{"compound": "Rh3Ni", "space_group": "Pm-3m", "system": "(111) surface, 4.3 Å film", "method": "DFT-r2SCAN", "spin polarization around the Fermi energy [%]": -34.40, "max. atomic spin moment m_s [μB]": 1.038}
{"compound": "Ca1 O4 V2", "space_group": "#63", "system": "Ni on the vanadium site (Ni_V), substituted fraction x = 1/12", "method": "DFT-PBEsol", "remark": "doubtful: the cells may be in different spin or electronic states, so their differences needn't come from the stated change", "spin polarization around the Fermi energy [%]": 0.59, "total magnetization of the cell [μB]": 3.88, "max. atomic spin moment m_s [μB]": 1.394}
{"compound": "Ca2 Cu3", "system": "slab model of the (101̄0) surface, thickness ~11 Å, Eu replacing the outermost Ca atoms", "method": "DFT-r2SCAN", "spin polarization around the Fermi energy [%]": -7.76, "max. atomic spin moment m_s [μB]": 7.004}
{"compound": "SrPt2CuSi2", "system": "(10-10) film, about 11 Å thick (on the ordered crystal's own axes), with Co for the outermost Pt", "method": "HSE12", "remark": "doubtful", "spin polarization around the Fermi energy [%]": -15.32}
{"compound": "NbVCo2", "space_group": "P4/mmm", "system": "Fe substituting for Co, 1 in 16", "method": "DFT-PBEsol", "remark": "doubtful: the cells may be in different spin or electronic states, so their differences needn't come from the stated change", "spin polarization around the Fermi energy [%]": 3.11, "total magnetization of the cell [μB]": 1.5, "max. atomic spin moment m_s [μB]": 0.619}
{"compound": "MnRh2Al", "space_group": "Fm-3m", "system": "(110) surface, 4.2 Å film", "method": "r²SCAN+rVV10", "remark": "doubtful", "spin polarization around the Fermi energy [%]": 27.14}
{"compound": "Ni4ZnO5", "space_group": "C2/m", "system": "(100) surface, 4.3 Å film", "method": "DFT-PBEsol", "remark": "not the ground state", "spin polarization around the Fermi energy [%]": -24.77}
{"compound": "B1 Mg1 Mn1 Y2", "space_group": "#123", "method": "DFT-HSE06", "spin polarization around the Fermi energy [%]": 11.18, "isotropic shear modulus μ (Hill approximation) [GPa]": 51.44, "Young's modulus (Voigt–Reuss–Hill average) [GPa]": 120.9, "elastic constant C11 [GPa]": 157.4, "elastic constant C12 [GPa]": 10.31, "elastic constant C13 [GPa]": 20.37}
{"compound": "full-Heusler MnPd₂Sn", "system": "(110) slab, 8.9 Å thick film", "method": "DFT-HSE06", "remark": "doubtful", "spin polarization around the Fermi energy [%]": -2.28}
{"compound": "LiTl2TiCl6", "space_group": "R-3", "method": "DFT-r2SCAN", "spin polarization around the Fermi energy [%]": 99.95, "max. atomic spin moment m_s [μB]": 0.880}
{"compound": "Ti2Co4Al3", "space_group": "P-3m1", "system": "Si substituting for Al (14-fold site), 1 in 12", "method": "DFT-PBEsol", "remark": "doubtful: the average over energy may be far from the value at the Fermi level itself, and can even change the other way", "spin polarization around the Fermi energy [%]": 11.80}
{"compound": "Cr1 Pt1", "space_group": "#123", "system": "(101) slab, 8.7 Å thick film", "method": "DFT-PBEsol", "remark": "not the ground state; doubtful: the cells may be in different spin or electronic states, so their differences needn't come from the stated change", "spin polarization around the Fermi energy [%]": 9.37, "max. atomic spin moment m_s [μB]": 2.374}